1. BC8 Si(001) slab, 10.0 Å film with H-terminated surfaces: rev-vdW-DF2 valence band maximum below the vacuum level 4.39 eV
2. monoclinic NbSeSBr2 (#12), freestanding sheet, layer number N = 1: revPBE valence band maximum below the vacuum level 5.40 eV
3. BiAlS3 (P3m1), sheet, 2 layers: PBE+D3(BJ) (remark: doubtful) valence band maximum below the vacuum level 4.03 eV
4. Bi4Sb2Te2S7, freestanding sheet: vdW-DF-C09 valence band maximum below the vacuum level 6.10 eV
5. monoclinic PtSnSe4 (#10), freestanding sheet, 2L: DFT-LDA valence band maximum below the vacuum level 5.52 eV
6. trigonal HfSSe (#156), freestanding sheet, layer number N = 1: r²SCAN (remark: doubtful) valence band maximum below the vacuum level 6.00 eV
7. NaCl-type CaTe(001) slab, 15.7 Å slab: WC valence band maximum below the vacuum level 4.51 eV
8. ordered Mg0.5Cd0.5Cl2, point defect V_{Cl}^× (next to 1 Cd and 2 Mg) in a sheet, 24-atom simulation cell: GGA-PBEsol (remark: doubtful) valence band maximum below the vacuum level 5.13 eV